Computed values

Within PBE, a neutral vacant Na site (VNa) (site 1 of 2) in TiNiNa2O4 [P2/m] (32-atom cell) is found to have a total spin magnetic moment of the cell of 7 Bohr magnetons.
A neutral vacant S site (VS) in WSTe [P-6m2] (24-atom cell) was studied in PBE, where its total spin magnetic moment of the cell equals 0.000 Bohr magnetons and its maximum local spin moment equals 0.000 Bohr magnetons.
Se on the Cl site (SeCl) (next to 1 Fe and 4 Li) in FeCuLi4Cl8 [C2/m] (12.5% Se) was studied in BLYP, where its total spin magnetic moment of the cell equals 3.433 Bohr magnetons and its maximum local spin moment equals 3.032 Bohr magnetons.
Within r2SCAN, a neutral vacant Si site (VSi) (site 1 of 2) in GeSi3O8 [P2/m] (48-atom cell) is found to have a total spin magnetic moment of the cell of 3.958 Bohr magnetons and a maximum local spin moment of 0.484 Bohr magnetons.
C on the P site (CP) in cubic Ca3PCl3 (1 in 4) was studied in PBE, where its total spin magnetic moment of the cell equals 0.997 Bohr magnetons and its maximum local spin moment equals 0.277 Bohr magnetons.
Within PBE+D3(BJ), N on the O site (NO) (site 1 of 3) in ZnSe2O5 [Pbcn] (1 in 20) is found to have a total spin magnetic moment of the cell of 1 Bohr magnetons and a maximum local spin moment of 0.338 Bohr magnetons.
A neutral vacant Te site (VTe) (next to 4 Bi and 2 Sb) in a sheet of BiSbSe2Te (20-atom cell) was studied in PBEsol (remark: doubtful), where its total spin magnetic moment of the cell equals 0.215 Bohr magnetons and its maximum local spin moment equals 0.025 Bohr magnetons.
Within rSCAN, Co on the Ru site (CoRu) in marcasite-type RuSb2 (1 in 8) is found to have a total spin magnetic moment of the cell of 1 Bohr magnetons and a maximum local spin moment of 0.963 Bohr magnetons.